Calculated properties

Q: What does HSE06 give for Cd2HgS3 in Cc, #9?
A: The valence-band Nv*K* at the HSE06 level is 3.0, the smallest eigenvalue of the HSE06 hole effective mass tensor is 0.74 mₑ, the largest principal hole effective mass (HSE06) is 0.88 mₑ, the smallest HSE06 direct gap between the top two valence bands near the band edge is 0.01 eV, the assured hole Fermi surface complexity factor (HSE06) is 3.0 and the assured hole DOS mass mdh calculated with the HSE06 hybrid functional is 1.70 mₑ.

Task: estimate the HSE06 result for zinc-blende GeSi in F-43m.
Answer: valence-band Nv*K* at the HSE06 level 2.2, smallest eigenvalue of the HSE06 hole effective mass tensor 0.31 mₑ, largest principal hole effective mass (HSE06) 0.31 mₑ, smallest HSE06 direct gap between the top two valence bands near the band edge 0.00 eV, assured hole Fermi surface complexity factor (HSE06) 2.2 and assured hole DOS mass mdh calculated with the HSE06 hybrid functional 0.53 mₑ